Simulation summary

With DFT (r2SCAN), we obtain for AgPdLa₂ (Amm2, No. 38) a resistivity times mean free path along worst axis of 15.3 ×10⁻¹⁶ Ω m².

With DFT (r2SCAN), we obtain for Ga₂In₆Sr (P4/mmm, No. 123) a resistivity times mean free path along worst axis of 17.9 ×10⁻¹⁶ Ω m².

Calculations on Ni₃La₂As₄ (P-4m2, No. 115) with DFT (r2SCAN) yield a resistivity times mean free path along worst axis of 24.1 ×10⁻¹⁶ Ω m².

Calculations on IrFe₈Nb₃ (P3m1, No. 156) with DFT (r2SCAN) yield a resistivity times mean free path along worst axis of 23.5 ×10⁻¹⁶ Ω m² and a spin polarisation of current of 14 %.

With DFT (r2SCAN), we obtain for MgNiZn2 (I4/mmm) a resistivity times mean free path along worst axis of 17.2 ×10⁻¹⁶ Ω m².

With DFT (r2SCAN), we obtain for PtPd₁₄Se (Amm2, No. 38) a resistivity times mean free path along worst axis of 19.5 ×10⁻¹⁶ Ω m² and a spin polarisation of current of -28 %.

Calculations on La2Ta3Si4 (P21/c) with DFT (r2SCAN) yield a resistivity times mean free path along worst axis of 39.9 ×10⁻¹⁶ Ω m².

With DFT (r2SCAN), we obtain for PtIrLa₃ (C2/m, No. 12) a resistivity times mean free path along worst axis of 30.6 ×10⁻¹⁶ Ω m².

With DFT (r2SCAN), we obtain for ZnNiTi (Cmcm, No. 63) a resistivity times mean free path along worst axis of 21.4 ×10⁻¹⁶ Ω m².

Calculations on AuRh₅La₈ (I-4, No. 82) with DFT (r2SCAN) yield a resistivity times mean free path along worst axis of 95.2 ×10⁻¹⁶ Ω m².

With DFT (r2SCAN), we obtain for Hf3IrZn2 (P-3m1) a resistivity times mean free path along worst axis of 21.9 ×10⁻¹⁶ Ω m².

Calculations on TiAsSe4 (C2/m) with r2SCAN+rVV10 yield a resistivity times mean free path along worst axis of 76.9 ×10⁻¹⁶ Ω m².

With DFT (r2SCAN), we obtain for BiAlMg₁₄ (Amm2, No. 38) a resistivity times mean free path along worst axis of 16.9 ×10⁻¹⁶ Ω m².

Calculations on Pd₈LaCa₃ (R3m, No. 160) with DFT (r2SCAN) yield a resistivity times mean free path along worst axis of 21.4 ×10⁻¹⁶ Ω m².

With DFT (r2SCAN), we obtain for PtYGe (Pnma, No. 62) a resistivity times mean free path along worst axis of 25.7 ×10⁻¹⁶ Ω m².

Calculations on Ga₂MnMg (P4/mmm, No. 123) with DFT (r2SCAN) yield a resistivity times mean free path along worst axis of 14.8 ×10⁻¹⁶ Ω m².

With DFT (r2SCAN), we obtain for ZnCu₄Pd₄ (I4/mmm, No. 139) a resistivity times mean free path along worst axis of 10.7 ×10⁻¹⁶ Ω m².

Calculations on Sr3AgGa3 (C2/m) with DFT (r2SCAN) yield a resistivity times mean free path along worst axis of 66.0 ×10⁻¹⁶ Ω m².

Calculations on RuNi₃Y₂As₄ (P-4m2, No. 115) with DFT (r2SCAN) yield a resistivity times mean free path along worst axis of 38.1 ×10⁻¹⁶ Ω m² and a spin polarisation of current of 15 %.

With DFT (r2SCAN), we obtain for OsLu₂B₆ (Pbam, No. 55) a resistivity times mean free path along worst axis of 111 ×10⁻¹⁶ Ω m².

With r2SCAN+rVV10, we obtain for La₅BaTe₈ (I-4, No. 82) a resistivity times mean free path along worst axis of 53.1 ×10⁻¹⁶ Ω m².

Calculations on ZnAuPt₄ (P4/mmm, No. 123) with DFT (r2SCAN) yield a resistivity times mean free path along worst axis of 13.6 ×10⁻¹⁶ Ω m².

Calculations on AuPt₂Mg₃Sc₃ (P-62m, No. 189) with DFT (r2SCAN) yield a resistivity times mean free path along worst axis of 27.2 ×10⁻¹⁶ Ω m².

Calculations on Au₆Ca₅Sr (Cmmm, No. 65) with DFT (r2SCAN) yield a resistivity times mean free path along worst axis of 10.9 ×10⁻¹⁶ Ω m².

Calculations on Ga₇PtLa₂ (P4mm, No. 99) with DFT (r2SCAN) yield a resistivity times mean free path along worst axis of 63.1 ×10⁻¹⁶ Ω m².

Calculations on Cr3Rh4Ir (I4/mmm) with DFT (r2SCAN) yield a resistivity times mean free path along worst axis of 20.7 ×10⁻¹⁶ Ω m².

Calculations on Au₅Ni (Cmmm, No. 65) with DFT (r2SCAN) yield a resistivity times mean free path along worst axis of 14.6 ×10⁻¹⁶ Ω m².

With DFT (r2SCAN), we obtain for InZn₂Pd₄Ti (P4/mmm, No. 123) a resistivity times mean free path along worst axis of 19.3 ×10⁻¹⁶ Ω m².

Calculations on PtTa₄C₂ (Cmcm, No. 63) with DFT (r2SCAN) yield a resistivity times mean free path along worst axis of 31.0 ×10⁻¹⁶ Ω m².

With r2SCAN+rVV10, we obtain for Bi₂Au₄Ba (I4/mmm, No. 139) a resistivity times mean free path along worst axis of 15.4 ×10⁻¹⁶ Ω m².

With DFT (r2SCAN), we obtain for Cu₂YCaSi₄ (Amm2, No. 38) a resistivity times mean free path along worst axis of 52.2 ×10⁻¹⁶ Ω m².

With DFT (r2SCAN), we obtain for Y3Fe8Co (R-3m) a resistivity times mean free path along worst axis of 35.9 ×10⁻¹⁶ Ω m² and a spin polarisation of current of 37 %.